DFT results

diamond cubic Si in Fd-3m, interstitial Nb, charge 0, spin 1/2, about C3v symmetry, nucleus: Nb with 10 Si at 2.45 to 2.81 Å, part of the defect and with the most spin / PBEsol on HSE06 geometries (remark: not checked against measurements; sensitive to the k-mesh) / eQV_zz/h of the ⁹³Nb nucleus -14.0 MHz